Simulation summary

GGA-PBEsol run on orthorhombic Ba2CaZn11 (Immm, no. 71) (remark: doubtful: the cell and its end members may not have kept one structure) finished: mixing energy relative to Ca3Zn11 and Ba3Zn11 in the Immm structure = 9.872 meV per atom